Simulation summary

Crystal & Space group & System & Theory & Remark & Substitutional energy [eV] \\
\hline
orthorhombic Nb1 O5 V1 & Pnma, No. 62 & substitutional hydrogen impurity at the oxygen site (H_O) (site 3 of 4), 1 of 20 replaced & r2SCAN+rVV10 & - & 4.2 \\
rhombohedral Cd2 Hg1 Se3 & R3, No. 146 & substitutional gallium impurity at the cadmium site (Ga_Cd) (site 2 of 2), 1 of 8 replaced & HSE06 hybrid DFT & doubtful & 0.8 \\